Computed values

Cd2S3Se3Zn4 (space group P3m1), +1% biaxial strain in the (10-10) plane / Stillinger-Weber (force field) (remark: without LO-TO splitting) / highest optical phonon frequency at Γ: 429 cm^-1
Br6PRb (space group C2/m), +1.5% biaxial strain in the (001) plane / LDA / average volume per atom: 30.7 Å^3/atom
I4LiSc (space group P2/m) / HSE06+D3 / lattice constant a: 7.413 Å / b-axis lattice constant: 4.164 Å / c-axis length: 7.234 Å / mass density: 4.361 g/cm3 / average nearest-neighbor distance: 2.878 Å / average distance from Sc to its 6 nearest neighbors: 2.892 Å
ilmenite-type MnNiO3 / GGA-PBEsol (remark: without LO-TO splitting) / highest optical phonon frequency at Γ: 638 cm^-1
MgTe (space group F-43m), +2.25% shear strain between [001] and [110] / GGA-PBEsol (remark: without LO-TO splitting) / highest optical phonon frequency at Γ: 240 cm^-1 [lab value: unstrained MgTe (phase not stated): zone-centre TO phonon 235 cm⁻¹ (300 K, Raman spectroscopy)]
LuN4Sc3 (space group P4/mmm) / LDA / heat of formation: -2.26 eV/atom
Al2O8Si2Sr (space group P-3) / r2SCAN0 / theoretical minimum vertical band gap: 7.919 eV
ordered GaP0.5Sb0.5 (space group Cm) / PET-OMAD-S (machine-learned potential) (remark: without LO-TO splitting) / highest optical phonon frequency at Γ: 346 cm^-1
AuRhS2 (space group R-3m) / r²SCAN / average electron effective mass: 0.35 m0
As2Mg4NaP (space group P4/mmm) / evGW0@r2SCAN / theoretical minimum vertical band gap: 1.973 eV
H4Li2Pt (space group I4/mmm) / GGA-PBEsol / theoretical E_gap: 1.70 eV
MnNi2Pt (space group P4/mmm) / optB88-vdW / heat of formation: -0.21 eV/atom
Ag2Ti (space group P4/nmm) / HSE / average volume per atom: 17.5 Å^3/atom
As2GaN3 (space group P3m1) / r2SCAN+SOC / heat of formation: 0.38 eV/atom
EuMg2Au (space group Cmcm) / GGA-PBEsol (remark: doubtful) / mean density of states in a window of roughly ±0.2 eV centred on EF: 1.156 states/eV per atom
CaRu2SiGe (space group I4mm) / GGA-PBEsol / heat of formation: -0.63 eV/atom